Computed values

We ran r2SCAN on Li2Ag3OsO6 [C2/m] and found that its energy above hull is 0.0 meV/atom, its cohesive energy is 4.14 eV/atom, its density is 7.22 g/cm³ and its formation energy with spin-orbit coupling is -1.060 eV/atom.

We ran r2SCAN on ThPaSbN2 [I4mm] and found that its formation energy is -1.8 eV/atom.

We ran r2SCAN on Al3Co2Mg [P4/mmm] and found that its quadrupole coupling size (Co) is 6.29 MHz and its highest NQR line (Co) is 1.35 MHz.

When ZnCaP [C2/m] is calculated with r²SCAN shifted to the HSE06 gap, the computed onset above band gap is 0.37 eV, the onset of direct absorption at 10 per μm is 2.27 eV, the direct absorption at 589 nm is 3.1 per μm and the efficiency of an ideal solar cell 0.5 μm thick by direct absorption is 22.6 %.

When Fe2NaRbCl8 [C2/m] is calculated with r²SCAN+U+rVV10, the electron mass (at 14° from the normal to the bc plane) is 47 m_e.

When Bi2GaLa5 [Pbam] is calculated with r²SCAN+rVV10, the net spin moment (with spin-orbit coupling) is 2.99 μB per formula unit.

When BiCu2Pd9 [P4/mmm] is calculated with r2SCAN, the bulk modulus is 164 GPa.

When RbTl2F3 [Pmc21] is calculated with r²SCAN+rVV10 shifted to the HSE06 gap, the refractive index at 589 nm (along a) is 2.13, the refractive index at 589 nm (along b) is 2.04 and the refractive index at 589 nm (along c) is 2.03.

When Cr2NaCs3Br9 [P-3m1] is calculated with r²SCAN+U+rVV10, the computed band gap is 0.2 eV.

We ran r2SCAN on RuV12Si3 [Pmmm] and found that its volume is 13 Å³/atom.

We ran r2SCAN on Rb4NaH5 [R-3m] and found that its electron density of states mass is 1.3 m_e, its effective density of conduction states at 300 K is 3.8e+19 per cm³, its distance to the next conduction band is 0.24 eV, its hole mass is 1.9 m_e, its hole density of states mass is 3.8 m_e and its effective density of valence states at 300 K is 1.8e+20 per cm³.

We ran r2SCAN on Sr8In2Ga [C2/m] and found that its elastic constant (C46) is 0.9 GPa.